Calculated properties

At the PBEsol level, the (11-20) surface of In5P3As2 in R-3m (7.8 Å film) shows a γ_surf of 0.7 J/m^2. According to PET-OMat-S (machine-learned potential), the (11-20) face of Fe2MnNi in R-3m, no. 166 (7.3 Å thick film) has a γ_surf of 2.5 J/m^2. At the MACE-MPA-0 (machine-learned potential) level, the (100) face of Ga2MgSrZn in I-4m2, no. 119 (8.7 Å thick film) shows a γ_surf of 0.8 J/m^2. According to HSE06, the (100) face of As5GaIn4 in I-4m2, no. 119 (4.2 Å thick film) has a γ_surf of 0.4 J/m^2. According to WC, the (100) face of potassium hydrosulfide (KHS) in Cmcm, no. 63 (7.0 Å thick film) (remark: doubtful: it includes the strain energy of another functional's geometry) has a γ_surf of 0.2 J/m^2. At the r2SCAN level, the (110) face of Au4NiZn3 in P4/mmm, no. 123 (4.4 Å thick film) shows a γ_surf of 0.9 J/m^2. According to r²SCAN+SOC, the (100) face of GaRh3 in Pmmn, no. 59 (4.4 Å thick film) (remark: doubtful: it includes the strain energy of another functional's geometry) has a γ_surf of 1.7 J/m^2. At the PET-OMat-S (machine-learned potential) level, the (010) surface of V2Ti2O7 in C2/m (8.6 Å film) shows a γ_surf of 1.0 J/m^2. According to PBEsol, the (100) face of Co3GeNiSi in Pmn2_1, no. 31 (5.5 Å thick film) has a γ_surf of 2.4 J/m^2. At the BEEF-vdW level, the (110) face of AgGd2Zn in P4/mmm, no. 123 (7.6 Å thick film) (remark: doubtful: it includes the strain energy of another functional's geometry) shows a γ_surf of 1.0 J/m^2. At the PET-OMAD-S (machine-learned potential) level, the (100) face of AlAu6Pd2 in C2/m, no. 12 (21.1 Å thick film) shows a γ_surf of 1.2 J/m^2. At the r2SCAN level, the (11-20) face of AlGe2InSr in P3m1, no. 156 (4.4 Å thick film) shows a γ_surf of 0.7 J/m^2. At the r2SCAN level, the (10-10) face of Mg2Pd3Sn in P-3m1, no. 164 (11.7 Å thick film) shows a γ_surf of 1.2 J/m^2. According to r2SCAN, the (10-10) surface of Zr3Ir2RhAl3 in P-62m (18.3 Å film) has a γ_surf of 2.2 J/m^2. At the PBEsol level, the (10-10) face of InRuZr6 in R-3, no. 148 (7.0 Å thick film) shows a γ_surf of 1.8 J/m^2. According to HSEsol, the (010) face of Cu6Pd5Pt in Cmmm, no. 65 (18.9 Å thick film) (remark: doubtful: it includes the strain energy of another functional's geometry) has a γ_surf of 1.7 J/m^2. According to PBEsol+SOC, the (110) surface of TiFe2Rh in F-43m (4.2 Å film) (remark: doubtful) has a γ_surf of 2.4 J/m^2. At the r2SCAN level, the (100) face of CdHg2Se5Zn2 in I-4m2, no. 119 (8.3 Å thick film) shows a γ_surf of 0.3 J/m^2. At the OFR2 level, the (010) face of Ge2SiSn2 in C2/m, no. 12 (7.6 Å thick film) (remark: doubtful: it includes the strain energy of another functional's geometry) shows a γ_surf of 0.6 J/m^2. According to LDA, the (110) face of Ag2GeHgSe2Te2 in Fmm2, no. 42 (12.3 Å thick film) (remark: doubtful: it includes the strain energy of another functional's geometry) has a γ_surf of 0.5 J/m^2. According to vdW-DF2, the (11-20) face of AuPSr in P-6m2, no. 187 (10.6 Å thick film) (remark: doubtful: it includes the strain energy of another functional's geometry) has a γ_surf of 0.8 J/m^2. At the HSE06 level, the (11-20) face of Li2N2Ti in P-3m1, no. 164 (9.1 Å thick film) shows a γ_surf of 1.5 J/m^2. According to PBEsol, the (001) face of rubidium tetrabromoaurate (RbAuBr4) in P2_1/c, no. 14 (8.7 Å thick film) has a γ_surf of 0.1 J/m^2. At the LDA level, the (010) face of NSSc4 in C2/m, no. 12 (6.7 Å thick film) (remark: doubtful: it includes the strain energy of another functional's geometry) shows a γ_surf of 1.7 J/m^2. At the rev-vdW-DF2 level, the (110) face of AgAsBaTe3 in P2_1/m, no. 11 (7.8 Å thick film) (remark: doubtful: it includes the strain energy of another functional's geometry) shows a γ_surf of 0.4 J/m^2. According to PBEsol, the (010) surface of Al5PAsSb3 in Imm2 (8.4 Å film) has a γ_surf of 0.7 J/m^2. According to BEEF-vdW, the (010) face of GaO3V in Cmcm, no. 63 (12.1 Å thick film) (remark: not the ground state; doubtful: it includes the strain energy of another functional's geometry) has a γ_surf of 0.9 J/m^2. At the SevenNet-0+D3(BJ) (machine-learned potential) level, the (101) surface of Ca3Al2O6 in I4/mmm (10.8 Å film) shows a γ_surf of 1.2 J/m^2. According to r2SCAN, the (001) face of AuNi6Zn5 in P2/m, no. 10 (18.7 Å thick film) (remark: doubtful: the cell's symmetry or starting geometry may have kept it from a lower structure) has a γ_surf of 1.7 J/m^2. At the r2SCAN level, the (100) face of CHf2N in P4/nmm, no. 129 (9.7 Å thick film) shows a γ_surf of 3.5 J/m^2. At the PET-OMAD-S (machine-learned potential) level, the (11-20) surface of MgTi2C in R3m (6.1 Å film) shows a γ_surf of 2.2 J/m^2. According to HSE06, the (010) face of Al4CuPdSc2 in Amm2, no. 38 (10.3 Å thick film) (remark: doubtful: it includes the strain energy of another functional's geometry) has a γ_surf of 1.7 J/m^2.